crystal & symmetry & case & functional & result \\
\hline
V$_5$Ni & No. 10 & +1.5% biaxial strain in the (001) plane, other dimensions held & DFT-HSE06 & DOS within ~0.2 eV of E$_F$ 0.851 states/eV per atom; strain energy 7.904 meV/atom; average in-plane stress (tensile positive) 6.343 GPa \\
TaNb2Au3 & P4/mmm & on the lattice of TaNb2Rh3 & DFT-HSE06 & DOS within ~0.2 eV of E$_F$ 0.456 states/eV per atom \\
VCrNi8 & P4/m & +1.2% biaxial strain in the (001) plane & DFT-PBEsol & DOS within ~0.2 eV of E$_F$ 1.303 states/eV per atom; strain energy 2.515 meV/atom; average in-plane stress (tensile positive) 3.154 GPa \\
MoCu$_2$Ag & No. 123 & - & DFT-HSE06 & DOS within ~0.2 eV of E$_F$ 0.353 states/eV per atom; Fermi-surface average of v$_F$ 5.916 10⁵ m/s \\